Simulation summary

Compound  Symmetry  Theory  Result
lithium scandium selenide LiScSe$_2$  R$\bar{3}$m, rhombohedral  r²SCAN  theoretical smallest direct band-gap energy E$_g$,dir 2.27 eV
cerium actinium uranium sulfide CeAcUS$_6$  P$\bar{3}$1c, trigonal  r2SCAN+rVV10  magnitude of the U spin magnetic moment with spin-orbit coupling 1.05 μ_B; total spin magnetic moment with spin-orbit coupling 0.92 μB per formula unit
yttrium gold aluminum silicide Y$_2$AuAl$_6$Si$_4$  R$\bar{3}$m, rhombohedral  r²SCAN  Bader partial charge averaged over Y sites 1.65 e; Bader partial charge averaged over Au sites -4.02 e; Bader partial charge averaged over Al sites 1.86 e; Bader partial charge averaged over Si sites -2.61 e
Rh6CuZn5  Immm  r²SCAN  PDOS(E$_F$) of rhodium 4d orbitals per eV per atom of Rh 1.24; PDOS(E$_F$) of copper 3d orbitals per eV per atom of Cu 0.97; PDOS(E$_F$) of zinc 3d orbitals per eV per atom of Zn 0.028
GeO$_2$  C2/m, monoclinic  r²SCAN  m$_e$* 0.30 m₀
Ba-Pd-Au compound Ba$_{12}$PdAu$_6$  R$\bar{3}$, rhombohedral  r²SCAN  Ba 5p PDOS per atom integrated over occupied states 6.0; barium 5p band centre (filled states only, Fermi level at zero) -14.62 eV; Pd 4d PDOS per atom integrated over occupied states 9.7; palladium 4d band centre (filled states only, Fermi level at zero) -3.31 eV; Au 5d PDOS per atom integrated over occupied states 9.8; gold 5d band centre (filled states only, Fermi level at zero) -4.83 eV
BaGaSbS4  P21/m  r2SCAN+rVV10  b-axis hole effective mass 0.74 m₀; hole effective mass along a direction 3° from [101] 1.8 m₀; hole effective mass along a direction 13° from [10$\bar{1}$] 7.1 m₀
lanthanum ruthenium iridium boride LaRu$_2$IrB$_2$  Cmmm, orthorhombic  r²SCAN  elastic stiffness constant C$_{11}$ 414 GPa; elastic stiffness constant C$_{12}$ 153 GPa; elastic stiffness constant C$_{13}$ 139 GPa; elastic stiffness constant C$_{22}$ 419 GPa; elastic stiffness constant C$_{23}$ 139 GPa; elastic stiffness constant C$_{33}$ 395 GPa
Ti-Ta-Al compound Ti$_4$TaAl$_3$  P4/mmm, tetragonal  r²SCAN  magnitude of the Ti spin magnetic moment with spin-orbit coupling 0.15 μ_B
strontium rhodium germanide SrRh$_6$Ge$_4$  P$\bar{6}$m2, hexagonal  r²SCAN  bare Drude plasma energy 3.17 eV; minimum unscreened plasma energy over polarizations 3.07 eV; energy of the lowest plasmon mode 16.74 eV; opaque-surface solar absorptance α$_{sol}$ 44 %; visible transmittance T$_{vis}$ at a film thickness of 10 nm 24 %; width of the energy range where the principal components of Re ε differ in sign 0.00 eV
Ra$_3$SrZn$_2$W$_2$O$_{12}$  R3m, rhombohedral  r²SCAN  volume 14 Å^3/atom
barium platinum gallium oxide Ba$_2$PtGaO$_6$  R$\bar{3}$m, rhombohedral  r²SCAN  magnetic ordering (Curie) temperature 156 K; mean-field transition temperature T$_{MF}$ 211 K; Weiss temperature 202 K; width of the magnon spectrum 168 meV